We ran r2SCAN on the (130) surface of Cu5As2 (space group Ibam) and found that its surface formation energy is 0.76 J m⁻². We ran r2SCAN on the (010) surface plane of lanthanum sulfide bromide (LaSBr) (space group Pbca) and found that its surface formation energy is 0.29 J m⁻². We ran r²SCAN+rVV10 on the (111) surface of Cu2HgSnSe2S2 (space group C2) and found that its surface formation energy is 0.54 J m⁻². When the (211) surface plane of I$_{3}$La$_{3}$Pt (space group I4$_{1}$32) is calculated with r²SCAN+rVV10, the surface formation energy is 0.57 J m⁻².